C in Fd-3m, Al on C's site next to N on C's site, charge -1, spin 1/2, about Cs symmetry, nucleus: C with 4 C at 1.52 to 1.56 Å, 4.17 Å from the atom with the most spin, mean of 2 alike | HSE06 hybrid DFT | smallest-magnitude principal value of the ¹³C hyperfine tensor 12.1 MHz | A(¹³C) principal value (second largest in magnitude) 12.3 MHz | largest-magnitude principal component of the carbon-13 HFC tensor 15.0 MHz | core-polarization contribution to the ¹³C isotropic hyperfine coupling constant -0.36 MHz
near-interfacial V_O (Cl added) in Si4O5N2/Si(001), 0.3 Å deep in a-Si4O5N2, measured from interface 1 | r2SCAN meta-GGA (remark: one site in one model; its depth differs with its charge; not checked against measurements) | ΔE_pass (molecular Cl2 reference, EF at Si midgap, negative if exothermic) -0.81 eV | energy of the passivation reaction consuming HCl and liberating 1/2 H2, for a Fermi level in the middle of the Si gap (negative values exothermic) 0.16 eV
pristine (10-10) surface of wurtzite ZnO, ordered monolayer of the phosphonic acid C11H25O3P (R-PO(OH)2 → RPO3H* + H*, R = undecyl, H* on a surface anion), coverage 2.39 molecules nm⁻², 2 per surface cell | optB88-vdW on rev-vdW-DF2 geometries (remark: not checked against measurements; protons moved, so the layer isn't quite the equation's product) | energy change per molecule on reaction of the gas with the uncoated surface (negative if energy is released) -4.43 eV
bixbyite In2O3 in Ia-3, substitutional technetium impurity at the indium site (Tc_In), 6-coordinate In site, mean In–O bond length 2.19 Å, spin-only moments 2 μB (charge +2) and 3 μB (charge +1), charge +1 in a higher-lying local minimum | DD-r²SCAN (remark: the host also self-traps holes; such values missed their lab check) | PL FWHM (0 K, hole capture, initial charge +1) 0.49 eV
hydrogen-covered germanium (001)-2×1 surface with its in-plane lattice parameter changed by −1.5%, reaction H* + H* → H2(g) (recombinative desorption) at neighbouring atoms of two dimers in one row (Ge-H and Ge-H), in-plane supercell area 2.48 nm² | transition-state theory on RPBE//r²SCAN+rVV10 (remark: r2SCAN+rVV10 missed its lab check on barriers) | log10 k (k in s⁻¹) at 300 °C 2.8 | log10 k (k in s⁻¹) at 400 °C 4.5 | log10 k (k in s⁻¹) at 500 °C 5.8
ZrHfO4 in Pc, substitutional yttrium impurity at the zirconium site next to an oxygen vacancy (Y_Zr–V_O), O site, 1 Hf + 2 Zr neighbours at a mean 2.11 Å, net moment 1 μB at charge 0 and 0 μB at charge -1, metastable form at charge -1 | r2SCAN meta-GGA (remark: the pair isn't bound at some charges; the host also self-traps holes; such energies were too low in their lab check) | Eem for hole capture at q = -1 (vertical, if radiative) 2.84 eV | vertical optical ionization energy, hole to the valence band, initial charge state 0 4.44 eV
NbN in Fm-3m, under a constant hydrostatic pressure of 4 GPa, in tension along [111], other stresses relaxed, stress and strain counted from the hydrostatic state | r2SCAN meta-GGA (remark: in r2SCAN the structure is unstable, or nearly so, even before it's strained) | enthalpy per atom at 45% tensile strain relative to zero strain 1311.5 meV per atom | enthalpy per atom at 47.5% tensile strain relative to zero strain 1454.9 meV per atom | enthalpy per atom at 50% tensile strain relative to zero strain 1599.4 meV per atom | enthalpy per atom at 52.5% tensile strain relative to zero strain 1744.0 meV per atom | enthalpy per atom at 55% tensile strain relative to zero strain 1888.4 meV per atom | enthalpy per atom at 57.5% tensile strain relative to zero strain 2031.8 meV per atom
α-cristobalite SiO2(101) with 2.4 trimethylsilyl-capped oxygen atoms and 2.4 OH groups per nm², band of the antisymmetric C-H stretch of CH3 bonded to Si (5 modes per cell) at the reacting site after the step O-H* + HfCl4 → O-HfCl3* + HCl, 1.6 nm² per periodic cell | DFT (PBEsol) (remark: not checked against measurements; one of several forms of this termination; the product may have lower forms) | IIR per cell (E ⊥ surface) 0.5 km/mol
gaseous InHFCl, name: chlorofluorohydridoindium | binary-encounter-Bethe (BEB) theory on Hartree-Fock orbitals with an ωB97M-V threshold (remark: this method missed its lab check) | peak total electron-impact ionisation cross-section 7.87 Å²
O vacancy plus F close to the interface between monoclinic-phase HfO2(001) and amorphous SiO2, distance to interface 1 = 0.2 Å, in m-HfO2 | HSE06 hybrid DFT (remark: one site in one model; the defect moves or rebonds away from this site; its depth differs with its charge) | net magnetic moment (spin only) in charge state +1 0.00 μ_B | shortest interatomic distance from the F atom to a bonded neighbour, Si, charge state +1 1.600 Å | IAO-based partial atomic charge on F at total charge +1 -0.53 e
the gas-phase insertion RuCl4 + SiF2 → Ru(SiClF2)Cl3 | r²SCAN-D4//ωB97X-D3(BJ) (remark: the same calculation in ωB97M-V missed its lab check on transition metals' reaction enthalpies; a ground state's spin is unsure) | enthalpy change of the reaction at 298 K -287.1 kJ/mol
Cd–Se bond cleavage in Cd(OH)(H2O)2-SeH (a cluster model of CdSe) by H3PO4 in aqueous solution, 3 more waters included explicitly, 1 mol dm⁻³ etchant, proceeds directly with no adduct | r²SCAN-D4/SMD//B3LYP-D4 (remark: this method missed its lab check; the metal has fewer neighbors than in many solids, so may react far more easily than its film; the metal may hold too few waters; ωB97M-V's barriers on metals are below measured ones) | Gibbs free energy of activation ΔG‡ at 25 °C for the greatest climb from the reactants or any previously reached minimum (whether or not on the path) 48.8 kJ/mol | log₁₀(k_TST/s⁻¹) per bond (25 °C, [etchant] = 1 M) 4.2
elementary step RuF5* → RuF4* + F* on Zn-covered Ru(0001) with 15.7 preadsorbed Zn atoms per nm², slab cell with a surface area of 1.02 nm² | optB88-vdW//rev-vdW-DF2 (remark: the same calculation in rev-vdW-DF2 missed its lab check on clean surfaces' barriers) | transition-state level on the energy profile, with the gas-phase reactant as zero -2.89 eV | ΔEa,app (covered − clean), with gas-phase reference states 1.35 eV
RuCl2* dissociation to RuCl* + Cl* on the Ru/Si termination of CsCl-type RuSi(110), Si-precovered at 14.4 nm⁻², slab cell with a surface area of 0.97 nm² | rev-vdW-DF2 (remark: this method puts whole depositions too far uphill; the surface itself rearranges; an adsorbed state may be short-lived) | reaction energy for separately adsorbed reactants and products -0.64 eV
monoclinic (P21/c) HfO2 with Gd on 6.25% of the cation sites and compensating vacancies on 1.56% of the O sites, clamped to the polar phase's (001) plane at -3% biaxial strain, in its own lowest orientation, one quasi-random Hf30Gd2O63 cell | HSE06 on r²SCAN+rVV10 geometries (remark: not checked against measurements) | energy relative to the polar o-phase (Pca2_1) film -34.6 meV per formula unit
CHNH2(a) → NH2(a) + CH(a) at the Al-terminated Ni2Al3(10-11) surface | harmonic transition-state theory on r²SCAN+rVV10//rev-vdW-DF2 (remark: the same calculation in rev-vdW-DF2 missed its lab check on barriers) | 200 °C forward rate constant, log10(k/s⁻¹) 6.0 | 300 °C forward rate constant, log10(k/s⁻¹) 7.3 | 400 °C forward rate constant, log10(k/s⁻¹) 8.3 | log₁₀(k_−1/s⁻¹), reverse step, per site with θ = 1 for each reacting adsorbate, T = 300 °C -14.5
silicon dangling bond with two Si neighbors and one O neighbor, near the interface between Si(001) and HfO2, 0.6 Å into the Si from interface 2, the lower (001) face of Si against HfO2, total charge 0, reaction: among the atoms of Si-F + H2O, a step that breaks Si-F, Hf-O, O-Hf, Hf-O and O-H and forms Si-O, O-Hf, O-H, Hf-F and Hf-O | r²SCAN+rVV10 + transition-state theory with a kT/h prefactor (remark: one path at one site in one model; a more direct path may be much lower; an end point may not be fully relaxed; the products have a lower arrangement; not checked against measurements) | common logarithm of the zero-point-corrected back-reaction rate in s⁻¹ at 125 °C 7.4 | common logarithm of the zero-point-corrected back-reaction rate in s⁻¹ at 400 °C 9.9
amorphous Ga-Zn oxide (Ga:Zn = 5:1), O atom (bonded to 3 Ga; 2.69 Å from the defect) at an O vacancy holding two H (charge +2; as one H on metal and a hydroxyl; the missing O was bonded to 2 Ga and 1 Zn; nearest metals Ga at 1.8 Å, Ga at 2.1 Å, Zn at 2.5 Å, Ga at 2.9 Å and Ga at 3.1 Å) | r2SCAN meta-GGA (remark: such values missed their lab check; a learned potential made the glass) | ¹⁷O C_Q 6.36 MHz | EFG asymmetry parameter η 0.45
otherwise clean AlN(10-10), reaction Al(CH3)2* + H* → AlCH3* + CH4(g) (elimination from an adsorbed fragment; the group's CH3 leaves with the other site's H) at two bonded surface atoms (Al-H and N-Al(CH3)2), 1.23 nm² cell | r²SCAN+rVV10 (remark: the saddle covers only a later part of the step; the surface rearranged as it relaxed) | TS bond length of the new C-H bond 1.38 Å | TS bond length of the scissile Al-C bond 3.23 Å | TS bond length of the scissile Al-H bond 2.63 Å | TS imaginary frequency (lower bound) 1054 cm^-1
c-BN, substitutional beryllium impurity at the boron site next to a substitutional beryllium impurity at the boron site (Be_B–Be_B), q = 0 | r2SCAN meta-GGA (remark: such values missed their lab check, which had only other elements; the ground state's spin is unsure) | initial-state B 1s BE shift vs. the perfect crystal (avg. of 2 atoms, 2.2 Å from defect center) -0.52 eV | initial-state shift in B 1s core-electron binding energy (ΔCEBE) from its perfect-crystal value, for a single atom 2.9 Å from the defect center -0.35 eV | initial-state B 1s BE shift vs. the perfect crystal (avg. of 3 atoms, 3.3 Å from defect center) -0.28 eV | initial-state shift in B 1s core-electron binding energy (ΔCEBE) from its perfect-crystal value, for a single atom 3.4 Å from the defect center -0.28 eV
reaction CoCp(CO)2* → Co(cyclo[CCHCHCHCH])(CO)2* + H* on Co/Si-terminated CoSi(100) precovered with 20.5 Co per nm², slab cell with a surface area of 1.56 nm² | harmonic transition-state theory on r²SCAN+rVV10//rev-vdW-DF2 (remark: the same calculation in rev-vdW-DF2 missed its lab check on clean surfaces' barriers; the energy of spin polarization is rev-vdW-DF2's; a pose with a barely broken bond is lower; an adsorbate's ring lies on the surface, and has nearly left its metal; an adsorbed state may be short-lived; it may split as it lands; the slab's lower magnetic state isn't used; may be too fast, as any rise to the separated fragments isn't counted) | 200 °C forward rate constant, log10(k/s⁻¹) 9.7 | 300 °C forward rate constant, log10(k/s⁻¹) 10.2 | 400 °C forward rate constant, log10(k/s⁻¹) 10.5
Si2N2O in Cmc21, C on N's site next to C on N's site, in its lowest form at each charge | HSE06 hybrid DFT (remark: the supercell may bias an open shell's anisotropy; not checked against measurements) | rate of change of formation energy with (001) in-plane biaxial tensile strain at charge 0 -97 meV/% | strain coefficient of the formation energy for uniaxial stress along [100], tension positive, charge state q = 0 -15 meV/%
Ni monomer on Pt(111) | r²SCAN+rVV10 (remark: this method missed its lab check on metal adatoms; the program warned about an electronic state) | atomic adsorption energy with respect to the isolated atom (negative means binding) -4.183 eV
monoclinic HfO2 in P21/c, substitutional scandium impurity at the hafnium site (Sc_Hf), spin-1 center in the +1 charge state, symmetry close to C1 | r²SCAN on HSE06 geometries (remark: a lower, rearranged state exists) | sum of Hf atomic spin populations -0.07 electrons | sum of O atomic spin populations 2.08 electrons | sum of Sc atomic spin populations -0.02 electrons
hydrolysis of the Si–O bond in the SiO2 cluster model Si(OH)F2-OSiH3 by H2O in aqueous solution, 1 extra explicit H2O, pure water, associative mechanism | r²SCAN-D4/SMD//B3LYP-D4 (remark: this method missed its lab check) | Gibbs free energy change from the separated reactants to the product complex at 25 °C 13.2 kJ/mol
amorphous In-Ga-O with In:Ga = 1:5, H atom (neighbours Ga at 1.57 Å (which has 4 O), In at 2.08 Å (5 O); nearest O at 2.54 and 2.56 Å) at interstitial H (charge -1; as H on metal; nearest metals Ga at 1.6 Å, In at 2.1 Å, Ga at 3.0 Å, Ga at 3.0 Å and Ga at 3.3 Å) | HSE06 on r²SCAN geometries (remark: such values missed their lab check, which had only other elements; a learned potential made the glass; usually not the lowest form at this charge) | ²H C_Q 0.074 MHz | EFG asymmetry parameter η 0.41
gaseous Ti(NHMe)(NMe2)3, name: tris(dimethylamido)(methylamido)titanium | ωB97M-V without VV10//ωB97X-D3(BJ) (remark: not checked against measurements) | α_iso (static, electronic) 25.4 Å³
antiparallel-oriented AlS-on-HfS2 heterobilayer (GaSe-type AlS), AbC-AccA, stacking listed bottom to top, anions in uppercase, layers strained to a common in-plane lattice constant | HSE06 on r²SCAN+rVV10 geometries (remark: not checked against measurements) | E_VBM − E_vac (top-side vacuum, k at 0.30 of Γ→K) -6.639 eV | proportion of the valence-band-edge state localised in layer 1 from the bottom 10 % | proportion of the valence-band-edge state localised in layer 2 from the bottom 90 % | energy of the conduction band bottom at M with the top-side vacuum level set to zero -4.990 eV | projected weight of the lowest-energy conduction band state on layer 1 from the bottom 100 % | projected weight of the lowest-energy conduction band state on layer 2 from the bottom 0.00 %
free-standing HfO2 slab (parent phase: polar orthorhombic Pca21, orientation: (100), cation layers: 6), P ∥ c, bare 1×2 slab cell, 1 La-for-Hf and 1 F-for-O substitutions per 51 Å², dopants in the top cation layer | one-shot HSE06 on r²SCAN+rVV10 orbitals and geometries (remark: the same calculation in r2SCAN+rVV10 missed its lab check; the doped film is only metastable) | segregation energy relative to the film center (negative if favorable) -2.436 eV per La
Cu in Fm-3m, ordered alloy with Hf on 1 of 16 Cu sites, neutral Cu15Hf cell of symmetry Im-3m, in tension along [110], other stresses relaxed | r2SCAN meta-GGA | spacing of the Cu-Cu neighbours stretched most by the load at 0% strain in tension 2.517 Å | spacing of the Cu-Cu neighbours stretched most by the load at 1% strain in tension 2.549 Å | spacing of the Cu-Cu neighbours stretched most by the load at 2.5% strain in tension 2.599 Å | spacing of the Cu-Cu neighbours stretched most by the load at 3.8% strain in tension 2.641 Å | spacing of the Cu-Cu neighbours stretched most by the load at 4.4% strain in tension 2.662 Å | spacing of the Cu-Cu neighbours stretched most by the load at 5% strain in tension 2.684 Å
Si–N bond cleavage by F⁻ in the silicon nitride cluster model Si(OH)3-NHSiH3 in aqueous solution, microsolvated by 4 extra waters, 1 mol/L etchant, associative route | PBE0-D3(BJ)/SMD//B3LYP-D4 (remark: this method missed its lab check; in ωB97M-V/SMD it lies below a neighboring minimum, so is no barrier from that side) | ΔG(TS3, H transfer) vs. separated reactants at 25 °C 46.4 kJ/mol | fourth transition-state free energy with respect to infinitely separated reactants (silicon–nitrogen bond cleavage, 25 °C) 33.4 kJ/mol
S-covered (7.7 per nm²) rearranged C54-TiSi2(001), starting from the bare surface, reaction 1/2 S2(g) → S(surface), 1.57 nm² slab cell | r²SCAN+rVV10 (remark: not checked against measurements; a rebuilt layer, which a real surface needn't reach) | mean energy of reaction for building up this coverage from zero -2.56 eV | mean ΔE_rxn from 5.1 nm⁻² up to this coverage -2.04 eV